Computed values

Compound & Space group & System & Theory & Remark & Result \\
\hline
trigonal Ba$_{3}$Sc$_{2}$ZrO$_{9}$ & P-3m1 & neutral $\mathrm{O_{i}}$, 30-atom cell & DFT-PBEsol & - & density of states within about 0.4 eV of the Fermi level 0.738 states/eV per atom \\
InAl8 & I4/mmm & (001) surface, 6.0 Å film & DFT-PBEsol & - & surface energy 1.0 J/m² \\
hexagonal Zr$_{6}$FeSn$_{2}$ & P-62m & - & DFT-HSE06 & - & calculated band gap 0.0 eV \\
orthorhombic Ni$_{5}$Al$_{3}$ & Cmmm & $\mathrm{Cu_{Al}}$ (next to 4 Al and 8 Ni), 1 in 12 & DFT-r2SCAN & - & lattice constant a 6.658 Å; lattice constant b 7.343 Å; lattice constant c 3.687 Å; mean distance from the doped site to its 12 nearest neighbours 2.526 Å; change in volume per atom -0.644 % \\
TaNb2Mo5 & I4/mmm & (100) surface, 11.2 Å film & PET-MAD-S 1.6 (machine-learned potential) & - & surface energy 2.8 J/m² \\
cubic NbW$_{3}$ & Fm-3m & - & optB86b-vdW & - & density of states within about 0.2 eV of the Fermi level 0.406 states/eV per atom; mean Fermi velocity 7.958 10⁵ m/s \\
InSb & P3m1 & Mo substituting for In, 1 in 18 & DFT-r2SCAN & doubtful & substitution energy 2.7 eV \\
trigonal CdSb$_{2}$ & P-3m1 & - & sX-LDA & - & density of states within about 0.2 eV of the Fermi level 0.387 states/eV per atom \\